DFT results

## BiBa4Sb (I4mm)
vdW-DF-C09 results
density of states within about 0.2 eV of the Fermi level: 0.505 states/eV per atom

## TaS2 (R-3m), two-dimensional (2D) nanosheet, 2-layer stack
PBE results
density of states within about 0.2 eV of the Fermi level: 0.474 states/eV per atom

## NbTaC2 (R-3m)
PBE results
density of states within about 0.2 eV of the Fermi level: 0.345 states/eV per atom
mean Fermi velocity: 7.506 10⁵ m/s

## ullmannite NiSbS, (001) face, 5.9 Å thin film
r2SCAN results
density of states within about 0.2 eV of the Fermi level: 0.592 states/eV per atom

## beta-WP2
r2SCAN results
density of states within about 0.2 eV of the Fermi level: 0.165 states/eV per atom

## Sn (Imma), (100) surface, 5.8 Å film
PBEsol results
remark: doubtful: the k-mesh, or the interpolation on it, may be too coarse
density of states within about 0.2 eV of the Fermi level: 0.690 states/eV per atom

## Mg2Zn (C2/m)
LDA results
density of states within about 0.2 eV of the Fermi level: 0.348 states/eV per atom

## alpha-W, (110) face, 13.4 Å thin film
PBE results
density of states within about 0.2 eV of the Fermi level: 0.613 states/eV per atom

## AuPt (P4/mmm)
PBE results
density of states within about 0.2 eV of the Fermi level: 0.798 states/eV per atom
mean Fermi velocity: 4.867 10⁵ m/s

## NiAs-type CuSn, (10-10) face, 3.5 Å thin film
WC results
density of states within about 0.2 eV of the Fermi level: 0.476 states/eV per atom

## Au3Ti (I4/mmm), (100) face, 6.4 Å thin film
PBEsol results
density of states within about 0.2 eV of the Fermi level: 0.798 states/eV per atom
largest spin moment on one atom: 0.000 μB

## IrTiO4 (Cmmm), (010) face, 9.8 Å thin film
PW91 results
density of states within about 0.2 eV of the Fermi level: 0.508 states/eV per atom

## TiZr2N3 (P-3m1), (10-10) face, 8.2 Å thin film
PBE results
density of states within about 0.2 eV of the Fermi level: 0.540 states/eV per atom

## TiSi2, slab model of the (001) surface, approximately 7 Å thick, with Al on the outermost Si sites
r2SCAN results
density of states within about 0.2 eV of the Fermi level: 0.759 states/eV per atom

## hexagonal close-packed Al, (11-20) face, 10.0 Å thin film
PBEsol results
density of states within about 0.2 eV of the Fermi level: 0.453 states/eV per atom

## B2 AlNi
WC results
density of states within about 0.2 eV of the Fermi level: 0.413 states/eV per atom
mean Fermi velocity: 7.364 10⁵ m/s

## hcp Mg (P6_3/mmc), (0001) face, 10.3 Å thin film
PBE+D3(BJ) results
remark: doubtful
density of states within about 0.2 eV of the Fermi level: 0.482 states/eV per atom

## HfC, (110) film, about 10 Å thick, with Zr for the outermost Hf
PBE results
density of states within about 0.2 eV of the Fermi level: 0.327 states/eV per atom

## NbSi2C3 (P3m1), (11-20) surface, 4.7 Å film
r2SCAN results
density of states within about 0.2 eV of the Fermi level: 0.215 states/eV per atom

## CrPtTe2 (P-3m1)
PBEsol results
density of states within about 0.2 eV of the Fermi level: 0.649 states/eV per atom
mean Fermi velocity: 4.891 10⁵ m/s
spin polarisation near the Fermi level: 5.20 %
largest spin moment on one atom: 3.052 μB

## MgCuAl2, (001) film, about 14 Å thick, with Ge for the outermost Al
PBE results
density of states within about 0.2 eV of the Fermi level: 0.302 states/eV per atom

## rock-salt HfN (Fm-3m), (110) face, 14.5 Å thin film
PBE results
density of states within about 0.2 eV of the Fermi level: 0.389 states/eV per atom

## Ni2FeMn (P4mm)
PBE results
density of states within about 0.2 eV of the Fermi level: 1.376 states/eV per atom
mean Fermi velocity: 2.053 10⁵ m/s
spin polarisation near the Fermi level: 28.76 %
largest spin moment on one atom: 2.260 μB

## CuAl2-type NiTa2, (101) face, 3.8 Å thin film
PBE results
density of states within about 0.2 eV of the Fermi level: 1.279 states/eV per atom